DFT results

Q: What does r²SCAN give for cubic LiMg2Pd (Fm-3m)?
A: The volume is 17 A^3/atom.

Q: What does PBEsol give for orthorhombic LaRe4Ge2 (Pnnm)?
A: The volume is 17 A^3/atom.